{"compound": "STe2Zn3", "space_group": "Cc", "method": "OFR2", "theoretical Eg [eV]": 1.43}
{"compound": "Ga2InN6Sc2Y", "space_group": "Cm", "system": "on the lattice of YInSc2Al2N6", "method": "RS-DDH", "theoretical Eg [eV]": 2.32}